Computed values

the gas-phase protolysis Hf(N(CH3)2)4 + H2O2 → Hf(N(CH3)2)3(OOH) + HN(CH3)2
functional: transition-state theory with Eckart tunneling on ωB97M-V//ωB97X-D3(BJ)
remark: this method missed its lab check on rates; part of the path wasn't followed, so the barrier may be higher; overstated, as the saddle lies below the reactants
log10 of the fraction of collisions leading to reaction at 100 °C (high-pressure limit): 0.0
log10 of the fraction of collisions leading to reaction at 200 °C (high-pressure limit): -0.4
log10 of the fraction of collisions leading to reaction at 300 °C (high-pressure limit): -1.1
log10 of the fraction of collisions leading to reaction at 400 °C (high-pressure limit): -1.7

gas-phase abstraction Rh(acac)3 + CH3 → Rh(CH3C(O)CHC(CH2)O)(acac)2 + CH4, acac: acetylacetonate
functional: transition-state theory with Eckart tunneling on ωB97M-V//ωB97X-D3(BJ)
remark: not checked against measurements
log10 of the fraction of collisions leading to reaction at 100 °C (high-pressure limit): -8.6
log10 of the fraction of collisions leading to reaction at 200 °C (high-pressure limit): -7.8
log10 of the fraction of collisions leading to reaction at 300 °C (high-pressure limit): -7.1
log10 of the fraction of collisions leading to reaction at 400 °C (high-pressure limit): -6.7

gas-phase ligand-exchange reaction SnCl4 + GeH4 → SnHCl3 + GeH3Cl
functional: transition-state theory with Eckart tunneling on ωB97M-V//ωB97X-D3(BJ)
remark: not checked against measurements
log10 of the fraction of collisions leading to reaction at 100 °C (high-pressure limit): -23.8
log10 of the fraction of collisions leading to reaction at 200 °C (high-pressure limit): -19.4
log10 of the fraction of collisions leading to reaction at 300 °C (high-pressure limit): -16.6
log10 of the fraction of collisions leading to reaction at 400 °C (high-pressure limit): -14.6

gas-phase ligand-exchange reaction IrCl3 + SiH2Cl2 → IrHCl2 + SiHCl3
functional: transition-state theory with Eckart tunneling on ωB97M-V//ωB97X-D3(BJ)
remark: not checked against measurements; overstated, as the saddle lies below the reactants; strong spin-orbit coupling is left out
log10 of the fraction of collisions leading to reaction at 100 °C (high-pressure limit): 0.0
log10 of the fraction of collisions leading to reaction at 200 °C (high-pressure limit): -0.1
log10 of the fraction of collisions leading to reaction at 300 °C (high-pressure limit): -0.7
log10 of the fraction of collisions leading to reaction at 400 °C (high-pressure limit): -1.4

MeCpPtMe3 + CH3CH2OH gas-phase protolysis to Pt(CH3CH2O)(CH3)3 + MeCpH, MeCpH: 1-methylcyclopentadiene
functional: transition-state theory with Eckart tunneling on ωB97M-V//ωB97X-D3(BJ)
remark: this method missed its lab check on rates
log10 of the fraction of collisions leading to reaction at 100 °C (high-pressure limit): -19.8
log10 of the fraction of collisions leading to reaction at 200 °C (high-pressure limit): -16.3
log10 of the fraction of collisions leading to reaction at 300 °C (high-pressure limit): -14.5
log10 of the fraction of collisions leading to reaction at 400 °C (high-pressure limit): -13.3

protonolysis reaction Ti(OH)Cl3(g) + H2O(g) → Ti(OH)2Cl2(g) + HCl(g)
functional: transition-state theory with Eckart tunneling on ωB97M-V//ωB97X-D3(BJ)
remark: this method missed its lab check on rates
log10 of the fraction of collisions leading to reaction at 100 °C (high-pressure limit): -10.0
log10 of the fraction of collisions leading to reaction at 200 °C (high-pressure limit): -9.0
log10 of the fraction of collisions leading to reaction at 300 °C (high-pressure limit): -8.2
log10 of the fraction of collisions leading to reaction at 400 °C (high-pressure limit): -7.7

the gas-phase protolysis Ir(MeCp)(chd) + HBr → Ir(chd)Br + MeCpH, MeCpH: 1-methylcyclopentadiene, chd: 1,3-cyclohexadiene
functional: transition-state theory with Eckart tunneling on ωB97M-V//ωB97X-D3(BJ)
remark: this method missed its lab check on rates
log10 of the fraction of collisions leading to reaction at 100 °C (high-pressure limit): -17.9
log10 of the fraction of collisions leading to reaction at 200 °C (high-pressure limit): -15.1
log10 of the fraction of collisions leading to reaction at 300 °C (high-pressure limit): -13.2
log10 of the fraction of collisions leading to reaction at 400 °C (high-pressure limit): -11.9

the gas-phase abstraction Ti(N(CH3)2)2Cl2 + OH → Ti(CH3NCH2)(N(CH3)2)Cl2 + H2O
functional: transition-state theory with Eckart tunneling on ωB97M-V//ωB97X-D3(BJ)
remark: not checked against measurements; in ωB97M-V at 300 °C it's limited by collisions, so only an upper bound; overstated, as the saddle lies below the reactants
log10 of the fraction of collisions leading to reaction at 100 °C (high-pressure limit): 0.0
log10 of the fraction of collisions leading to reaction at 200 °C (high-pressure limit): 0.0
log10 of the fraction of collisions leading to reaction at 300 °C (high-pressure limit): 0.0
log10 of the fraction of collisions leading to reaction at 400 °C (high-pressure limit): 0.0

gas-phase protolysis YCp3 + N2H4 → Y(NH2NH)Cp2 + CpH
functional: transition-state theory with Eckart tunneling on ωB97M-V//ωB97X-D3(BJ)
remark: this method missed its lab check on rates
log10 of the fraction of collisions leading to reaction at 100 °C (high-pressure limit): -12.3
log10 of the fraction of collisions leading to reaction at 200 °C (high-pressure limit): -10.8
log10 of the fraction of collisions leading to reaction at 300 °C (high-pressure limit): -9.7
log10 of the fraction of collisions leading to reaction at 400 °C (high-pressure limit): -8.9

gas-phase HBr activation by PtCl2(CO) through oxidative addition to yield PtHBrCl2(CO)
functional: transition-state theory with Eckart tunneling on ωB97M-V//ωB97X-D3(BJ)
remark: this method missed its lab check on rates; overstated, as the saddle lies below the reactants; may be far slower at low pressure
log10 of the fraction of collisions leading to reaction at 100 °C (high-pressure limit): -3.4
log10 of the fraction of collisions leading to reaction at 200 °C (high-pressure limit): -3.5
log10 of the fraction of collisions leading to reaction at 300 °C (high-pressure limit): -3.5
log10 of the fraction of collisions leading to reaction at 400 °C (high-pressure limit): -3.5

protonolysis reaction MoO2Cl2(g) + PH3(g) → MoO2(PH2)Cl(g) + HCl(g)
functional: transition-state theory with Eckart tunneling on ωB97M-V//ωB97X-D3(BJ)
remark: this method missed its lab check on rates
log10 of the fraction of collisions leading to reaction at 100 °C (high-pressure limit): -21.4
log10 of the fraction of collisions leading to reaction at 200 °C (high-pressure limit): -17.7
log10 of the fraction of collisions leading to reaction at 300 °C (high-pressure limit): -15.3
log10 of the fraction of collisions leading to reaction at 400 °C (high-pressure limit): -13.5

gas-phase PH3 activation by PtCl2(CO)2 through oxidative addition to yield PtH(PH2)Cl2(CO)2
functional: transition-state theory with Eckart tunneling on ωB97M-V//ωB97X-D3(BJ)
remark: this method missed its lab check on rates; may be far slower at low pressure
log10 of the fraction of collisions leading to reaction at 100 °C (high-pressure limit): -23.3
log10 of the fraction of collisions leading to reaction at 200 °C (high-pressure limit): -19.3
log10 of the fraction of collisions leading to reaction at 300 °C (high-pressure limit): -16.6
log10 of the fraction of collisions leading to reaction at 400 °C (high-pressure limit): -14.7

the gas-phase protolysis Ti(N(CH3)2)2Cl2 + N2H4 → Ti(N(CH3)2)(NH2NH)Cl2 + HN(CH3)2
functional: transition-state theory with Eckart tunneling on ωB97M-V//ωB97X-D3(BJ)
remark: this method missed its lab check on rates
log10 of the fraction of collisions leading to reaction at 100 °C (high-pressure limit): -9.8
log10 of the fraction of collisions leading to reaction at 200 °C (high-pressure limit): -9.2
log10 of the fraction of collisions leading to reaction at 300 °C (high-pressure limit): -8.7
log10 of the fraction of collisions leading to reaction at 400 °C (high-pressure limit): -8.3

protonolysis reaction Ti(CH3)Cl3(g) + N2H4(g) → Ti(NH2NH)(CH3)Cl2(g) + HCl(g)
functional: transition-state theory with Eckart tunneling on ωB97M-V//ωB97X-D3(BJ)
remark: this method missed its lab check on rates
log10 of the fraction of collisions leading to reaction at 100 °C (high-pressure limit): -6.4
log10 of the fraction of collisions leading to reaction at 200 °C (high-pressure limit): -6.2
log10 of the fraction of collisions leading to reaction at 300 °C (high-pressure limit): -6.1
log10 of the fraction of collisions leading to reaction at 400 °C (high-pressure limit): -5.9

gas-phase addition Mo((CH3)3CN)2Cl2 + Si2H6 → Mo(SiH3NC(CH3)3)((CH3)3CN)(SiH3)Cl2
functional: transition-state theory with Eckart tunneling on ωB97M-V//ωB97X-D3(BJ)
remark: not checked against measurements; may be far slower at low pressure
log10 of the fraction of collisions leading to reaction at 100 °C (high-pressure limit): -21.5
log10 of the fraction of collisions leading to reaction at 200 °C (high-pressure limit): -18.3
log10 of the fraction of collisions leading to reaction at 300 °C (high-pressure limit): -16.2
log10 of the fraction of collisions leading to reaction at 400 °C (high-pressure limit): -14.7

gas-phase protolysis MoCp2Cl2 + N2H4 → Mo(NH2NH)CpCl2 + CpH
functional: transition-state theory with Eckart tunneling on ωB97M-V//ωB97X-D3(BJ)
remark: this method missed its lab check on rates; needs a change of spin, so may be far slower; a far lower saddle may exist
log_10(reactive collisions/total collisions) at 100 °C for the triplet path in the high-P limit: -18.9
log_10(reactive collisions/total collisions) at 200 °C for the triplet path in the high-P limit: -16.0
log_10(reactive collisions/total collisions) at 300 °C for the triplet path in the high-P limit: -14.1
log_10(reactive collisions/total collisions) at 400 °C for the triplet path in the high-P limit: -12.8

the gas-phase ligand exchange WOF4 + SiCl4 → WOClF3 + SiCl3F
functional: transition-state theory with Eckart tunneling on ωB97M-V//ωB97X-D3(BJ)
remark: not checked against measurements; part of the path wasn't followed, so the barrier may be higher
log10 of the fraction of collisions leading to reaction at 100 °C (high-pressure limit): -15.1
log10 of the fraction of collisions leading to reaction at 200 °C (high-pressure limit): -13.1
log10 of the fraction of collisions leading to reaction at 300 °C (high-pressure limit): -11.7
log10 of the fraction of collisions leading to reaction at 400 °C (high-pressure limit): -10.8

protonolysis reaction GeH4(g) + HBr(g) → GeH3Br(g) + H2(g)
functional: transition-state theory with Eckart tunneling on ωB97M-V//ωB97X-D3(BJ)
remark: this method missed its lab check on rates
log10 of the fraction of collisions leading to reaction at 100 °C (high-pressure limit): -25.2
log10 of the fraction of collisions leading to reaction at 200 °C (high-pressure limit): -20.4
log10 of the fraction of collisions leading to reaction at 300 °C (high-pressure limit): -17.2
log10 of the fraction of collisions leading to reaction at 400 °C (high-pressure limit): -14.9

gas-phase PH3 activation by RhCl(CO)2 through oxidative addition to yield RhH(PH2)Cl(CO)2
functional: transition-state theory with Eckart tunneling on ωB97M-V//ωB97X-D3(BJ)
remark: this method missed its lab check on rates; overstated, as the saddle lies below the reactants; may be far slower at low pressure; the pair may be trapped as a complex
log10 of the fraction of collisions leading to reaction at 100 °C (high-pressure limit): -0.1
log10 of the fraction of collisions leading to reaction at 200 °C (high-pressure limit): -0.6
log10 of the fraction of collisions leading to reaction at 300 °C (high-pressure limit): -1.2
log10 of the fraction of collisions leading to reaction at 400 °C (high-pressure limit): -1.6

gas-phase abstraction Sc(Me-amd)3 + CH3 → Sc(CH3NC(CH2)NCH3)(Me-amd)2 + CH4, Me-amd: N,N'-dimethylacetamidinate
functional: transition-state theory with Eckart tunneling on ωB97M-V//ωB97X-D3(BJ)
remark: not checked against measurements
log10 of the fraction of collisions leading to reaction at 100 °C (high-pressure limit): -9.0
log10 of the fraction of collisions leading to reaction at 200 °C (high-pressure limit): -8.2
log10 of the fraction of collisions leading to reaction at 300 °C (high-pressure limit): -7.6
log10 of the fraction of collisions leading to reaction at 400 °C (high-pressure limit): -7.1

gas-phase protolysis Mo((CH3)3CN)2(N(CH3)2)2 + CH3CH(CH3)OH → Mo(CH3CH(CH3)O)((CH3)3CN)2(N(CH3)2) + HN(CH3)2
functional: transition-state theory with Eckart tunneling on ωB97M-V//ωB97X-D3(BJ)
remark: this method missed its lab check on rates
log10 of the fraction of collisions leading to reaction at 100 °C (high-pressure limit): -8.7
log10 of the fraction of collisions leading to reaction at 200 °C (high-pressure limit): -8.6
log10 of the fraction of collisions leading to reaction at 300 °C (high-pressure limit): -8.5
log10 of the fraction of collisions leading to reaction at 400 °C (high-pressure limit): -8.4

protonolysis reaction SiHClI2(g) + HI(g) → SiHI3(g) + HCl(g)
functional: transition-state theory with Eckart tunneling on ωB97M-V//ωB97X-D3(BJ)
remark: this method missed its lab check on rates
log10 of the fraction of collisions leading to reaction at 100 °C (high-pressure limit): -27.8
log10 of the fraction of collisions leading to reaction at 200 °C (high-pressure limit): -22.8
log10 of the fraction of collisions leading to reaction at 300 °C (high-pressure limit): -19.5
log10 of the fraction of collisions leading to reaction at 400 °C (high-pressure limit): -17.1

protonolysis reaction Ta(OH)3Cl2(g) + H2O(g) → Ta(OH)4Cl(g) + HCl(g)
functional: transition-state theory with Eckart tunneling on ωB97M-V//ωB97X-D3(BJ)
remark: this method missed its lab check on rates
log10 of the fraction of collisions leading to reaction at 100 °C (high-pressure limit): -5.2
log10 of the fraction of collisions leading to reaction at 200 °C (high-pressure limit): -5.0
log10 of the fraction of collisions leading to reaction at 300 °C (high-pressure limit): -4.9
log10 of the fraction of collisions leading to reaction at 400 °C (high-pressure limit): -4.7

bimolecular gas-phase addition step HBr + MoO2Br2 → MoO(OH)Br3
functional: transition-state theory with Eckart tunneling on ωB97M-V//ωB97X-D3(BJ)
remark: not checked against measurements; part of the path wasn't followed, so the barrier may be higher; may be far slower at low pressure
log10 of the fraction of collisions leading to reaction at 100 °C (high-pressure limit): -12.7
log10 of the fraction of collisions leading to reaction at 200 °C (high-pressure limit): -11.0
log10 of the fraction of collisions leading to reaction at 300 °C (high-pressure limit): -9.8
log10 of the fraction of collisions leading to reaction at 400 °C (high-pressure limit): -9.0

gas-phase abstraction pathway from VCl4 + H to VCl3 + HCl
functional: transition-state theory with Eckart tunneling on ωB97M-V//ωB97X-D3(BJ)
remark: not checked against measurements
log10 of the fraction of collisions leading to reaction at 100 °C (high-pressure limit): -3.3
log10 of the fraction of collisions leading to reaction at 200 °C (high-pressure limit): -2.8
log10 of the fraction of collisions leading to reaction at 300 °C (high-pressure limit): -2.5
log10 of the fraction of collisions leading to reaction at 400 °C (high-pressure limit): -2.3

the gas-phase protolysis Co(EtCp)2 + HCOOH → Co(EtCp)(HCOO) + EtCpH, EtCpH: 1-ethylcyclopentadiene
functional: transition-state theory with Eckart tunneling on ωB97M-V//ωB97X-D3(BJ)
remark: this method missed its lab check on rates; needs a change of spin, so may be far slower; another path, which needs no crossing of spins, may set the rate
high-pressure-limit log10 reaction probability per collision at 100 °C on the quartet surface: -10.9
high-pressure-limit log10 reaction probability per collision at 200 °C on the quartet surface: -9.7
high-pressure-limit log10 reaction probability per collision at 300 °C on the quartet surface: -8.9
high-pressure-limit log10 reaction probability per collision at 400 °C on the quartet surface: -8.3

gas-phase protolysis NbH3Cp2 + HCl → NbH2Cp2Cl + H2
functional: transition-state theory with Eckart tunneling on ωB97M-V//ωB97X-D3(BJ)
remark: this method missed its lab check on rates
log10 of the fraction of collisions leading to reaction at 100 °C (high-pressure limit): -12.8
log10 of the fraction of collisions leading to reaction at 200 °C (high-pressure limit): -10.8
log10 of the fraction of collisions leading to reaction at 300 °C (high-pressure limit): -9.4
log10 of the fraction of collisions leading to reaction at 400 °C (high-pressure limit): -8.5

gas-phase silylation reaction SnCl2 + Si2Cl6 → Sn(SiCl3)Cl + SiCl4
functional: transition-state theory with Eckart tunneling on ωB97M-V//ωB97X-D3(BJ)
remark: not checked against measurements
log10 of the fraction of collisions leading to reaction at 100 °C (high-pressure limit): -23.3
log10 of the fraction of collisions leading to reaction at 200 °C (high-pressure limit): -19.7
log10 of the fraction of collisions leading to reaction at 300 °C (high-pressure limit): -17.3
log10 of the fraction of collisions leading to reaction at 400 °C (high-pressure limit): -15.6

gas-phase ligand-exchange reaction VCl4 + SiH2Cl2 → VHCl3 + SiHCl3
functional: transition-state theory with Eckart tunneling on ωB97M-V//ωB97X-D3(BJ)
remark: not checked against measurements
log10 of the fraction of collisions leading to reaction at 100 °C (high-pressure limit): -19.1
log10 of the fraction of collisions leading to reaction at 200 °C (high-pressure limit): -16.2
log10 of the fraction of collisions leading to reaction at 300 °C (high-pressure limit): -14.3
log10 of the fraction of collisions leading to reaction at 400 °C (high-pressure limit): -12.9

gas-phase H2S activation by Ru(CO)4 through oxidative addition to yield RuH(SH)(CO)4
functional: transition-state theory with Eckart tunneling on ωB97M-V//ωB97X-D3(BJ)
remark: this method missed its lab check on rates; overstated, as the saddle lies below the reactants; may be far slower at low pressure
log10 of the fraction of collisions leading to reaction at 100 °C (high-pressure limit): -0.5
log10 of the fraction of collisions leading to reaction at 200 °C (high-pressure limit): -1.1
log10 of the fraction of collisions leading to reaction at 300 °C (high-pressure limit): -1.6
log10 of the fraction of collisions leading to reaction at 400 °C (high-pressure limit): -2.0

gas-phase reaction Al(CH3CH(CH3)O)(CH3)2 + H → Al(CH3CH(CH2)O)(CH3)2 + H2, an abstraction
functional: transition-state theory with Eckart tunneling on ωB97M-V//ωB97X-D3(BJ)
log10 of the fraction of collisions leading to reaction at 100 °C (high-pressure limit): -8.2
log10 of the fraction of collisions leading to reaction at 200 °C (high-pressure limit): -7.2
log10 of the fraction of collisions leading to reaction at 300 °C (high-pressure limit): -6.5
log10 of the fraction of collisions leading to reaction at 400 °C (high-pressure limit): -5.9

gas-phase protolysis MoCp2Cl2 + CH3OH → Mo(CH3O)Cp2Cl + HCl
functional: transition-state theory with Eckart tunneling on ωB97M-V//ωB97X-D3(BJ)
remark: this method missed its lab check on rates
log10 of the fraction of collisions leading to reaction at 100 °C (high-pressure limit): -18.9
log10 of the fraction of collisions leading to reaction at 200 °C (high-pressure limit): -16.2
log10 of the fraction of collisions leading to reaction at 300 °C (high-pressure limit): -14.3
log10 of the fraction of collisions leading to reaction at 400 °C (high-pressure limit): -13.1